| compound | space group | method | heat of formation [eV per atom] |
|---|---|---|---|
| Fe7Co | R-3m | r²SCAN | -0.1 |
| pentacopper silicide | C2/m, #12 | r²SCAN | 0.0 |